Simulation summary

| Crystal | Space group | Case | Functional | Remark | Result |
|---|---|---|---|---|---|
| fcc Cu (111) on a trigonal CaI$_{2}$ (0001) substrate | - | - | r2SCAN+rVV10 | - | shortest distance across 2.99 Å; interface dipole 1.21 eV |
| rhombohedral RbTmO$_{2}$ (10$\bar{1}$4) on a rhombohedral Ba$_{3}$W$_{2}$O$_{9}$ (01$\bar{1}$2) substrate | - | - | r2SCAN+rVV10 | - | work of separation 0.559 J/m²; shortest distance across 2.39 Å; interface dipole -0.861 eV |
| junction between Ga$_{0.6875}$In$_{0.3125}$As and Al$_{0.4375}$In$_{0.5625}$As, coherently strained to (001)-oriented InP | - | - | HSE06 + SOC | - | electron barrier from the first layer into the second 0.411 eV; hole barrier from the first layer into the second 0.293 eV; computed first layer's gap 0.589 eV; computed second layer's gap 1.29 eV |
| BaTaO$_{3}$ | Pm$\bar{3}$m | - | r²SCAN | - | formation energy -3.15 eV per atom |
| P-6m2 WC(10-10) on P21/c SrBiO3(010) | - | - | r2SCAN+rVV10 | this method failed a lab check: work of separation | work of separation 2.16 J/m² |
| fcc Cu (111) on a cubic BaF$_{2}$ (111) substrate | - | - | r2SCAN+rVV10 | this method failed a lab check: work of separation | work of separation 0.544 J/m² |
| V$_{6}$Ga$_{2}$N | P$\bar{3}$m1 | - | r²SCAN | - | volume 12.6 Å³ per atom |
| α-NdB$_{3}$O$_{6}$ (10$\bar{1}$)/monoclinic Bi$_{2}$O$_{3}$ (10$\bar{1}$) interface | - | - | r2SCAN+rVV10 with HSE06 band edges | 4f levels left out | valence offset (film less substrate) -1.90 eV; conduction offset (film less substrate) 2.49 eV |
| fluorite-type PtIn$_{2}$ (111) on a hexagonal BN (0001) substrate | - | - | r2SCAN+rVV10 | - | shortest distance across 3.30 Å; interface dipole 0.723 eV |
| Pm-3m LuMg(111) on P63/mmc MoTe2(0001) | - | - | r2SCAN+rVV10 with HSE06 band edges | this method failed a lab check: a barrier's change between two metals on one substrate | electron barrier 0.360 eV; hole barrier 0.848 eV |
| fcc Au (110) on a lorándite TlAsS$_{2}$ (001) substrate, fit 2 | - | - | r2SCAN+rVV10 | - | shortest distance across 2.43 Å; interface dipole 1.07 eV |
| V$_{3}$Nb deposited on a-ZrO$_{2}$ | - | - | r2SCAN with HSE06 band edges | a learned potential made the glass; doubtful | hole barrier 4.12 eV |
| a-SiO$_{2}$/a-HfO$_{2}$ heterostructure with a ternary oxide interlayer of 75 cation% Lu and 25 cation% Ce | - | - | r²SCAN | a learned potential made the glass | threshold shift -0.295 V; added thickness 2.64 Å; energy per cation from its crystalline oxide 0.222 eV |
| tetragonal ZnF$_{2}$ (100)/cubic SrTe (100) interface | - | - | r2SCAN+rVV10 with HSE06 band edges | - | valence offset (film less substrate) -4.05 eV; conduction offset (film less substrate) -0.0963 eV |
| trigonal ZrS$_{2}$ (0001) on a β-TeO$_{3}$ (0001) substrate | - | - | r2SCAN+rVV10 | - | work of separation 1.55 J/m²; shortest distance across 1.50 Å; interface dipole -0.982 eV |
| tetragonal La$_{2}$Pd$_{2}$O$_{5}$ (100) on a trigonal La$_{2}$O$_{3}$ (0001) substrate | - | - | r2SCAN+rVV10 | - | work of separation 1.14 J/m²; shortest distance across 2.26 Å; interface dipole -0.592 eV |
| orthorhombic InBr (010) on a cubic Ge (100) substrate | - | - | r2SCAN+rVV10 | - | work of separation 0.784 J/m²; shortest distance across 2.66 Å; interface dipole -0.538 eV |
| a-SiO$_{2}$/a-HfO$_{2}$ heterostructure with a ternary oxide interlayer of 75 cation% Te and 25 cation% Dy | - | - | r²SCAN | a learned potential made the glass | threshold shift -0.775 V; added thickness 3.40 Å; energy per cation from its crystalline oxide -0.252 eV |
| cubic HfB$_{12}$ (111) on a cubic LaB$_{6}$ (111) substrate | - | - | r2SCAN+rVV10 | - | work of separation 3.55 J/m²; shortest distance across 1.70 Å; contact potential 1.89 eV |
| tetragonal CoSn$_{2}$ (110) contact on orthorhombic BaSiO$_{3}$ (001) | - | - | r2SCAN+rVV10 with HSE06 band edges | this method failed a lab check: a barrier's change between two metals on one substrate | electron barrier 2.33 eV; hole barrier 4.13 eV |
| GaAs0.5625Sb0.4375/AlAs0.5625Sb0.4375 on AlAs0.5625Sb0.4375(001) | - | - | HSE06 + SOC | - | electron barrier from the first layer into the second 0.376 eV; hole barrier from the first layer into the second 0.485 eV; computed first layer's gap 0.693 eV; computed second layer's gap 1.55 eV |
| La$_{2}$NiGaSi$_{2}$ | Imm2 | compare: mixture | LDA against the same mixture relaxed again | - | energy in LDA above the mixture of its competing phases 39 meV per atom |
| fcc Pt (111) on a ferroelectric orthorhombic ZrO$_{2}$ (110) substrate | - | - | r2SCAN+rVV10 | this method failed a lab check: work of separation | work of separation 1.70 J/m² |
| cubic ThN (111) contact on β-Lu$_{2}$Si$_{2}$O$_{7}$ (010), fit 3 | - | - | r2SCAN+rVV10 with HSE06 band edges | this method failed a lab check: a barrier's change between two metals on one substrate | electron barrier 2.16 eV; hole barrier 4.57 eV |